Computed values

[r2SCAN] YGe3 in Cmcm, r2SCAN structure, axes c < a < b: mean Fermi velocity v_F = 9.13 ×10⁵ m/s
[HSE06] Sc2Rh5GaB2 in P4/mbm, r2SCAN-relaxed structure: mean Fermi velocity v_F = 4.81 ×10⁵ m/s